First-principles data

According to HSE06 on r2SCAN geometries, an O atom (bonded to 1 In, 1 Ga and 2 Zn; 3.69 Å from the defect) at an O vacancy holding two H (charge +2; as one H on metal and a hydroxyl; the missing O was bonded to 2 In and 1 Ga; nearest metals Ga at 1.8 Å, In at 2.1 Å, In at 3.0 Å, Ga at 3.7 Å and Ga at 3.7 Å) in amorphous InGaZnO4 (a-InGaZnO4) (remark: such values missed their lab check; a learned potential made the glass) has a ¹⁷O quadrupolar coupling constant C_Q of -1.76 MHz.